Compound; Method; Interfacial work of separation [J m⁻²]; Work of adhesion (capped at twice the metal surface energy) [J m⁻²]; Young contact angle θ_Y [degrees]; Film–substrate separation [angstrom]
Al(111) on Ta-ended TaB2(0001) (aluminium diboride structure); r2SCAN+rVV10; 4.02; 2.06; 0; 2.29